Computed values

When the reaction HfCp2Cl2 → C10H9Cl2Hf* + H* (by C-H scission; HfCp2Cl2 = dichlorobis(cyclopentadienyl)hafnium) on bare (110) face of molybdenum (simulation cell cross-section 1.12 nm²) is calculated with rev-vdW-DF2//r2SCAN+rVV10 (remark: not checked against measurements), the E(adsorbed products) − E(separated reactants), with the surface annealed is -4.17 eV.

When conversion of the ring species cyclo[CCH(O)CHCHCH]* to cyclo[CCCH(O)CHCH]* with release of H* onto Ru(10-15) is calculated with r2SCAN+rVV10//rev-vdW-DF2 (remark: not checked against measurements), the energy of reaction with all species adsorbed separately is -0.20 eV.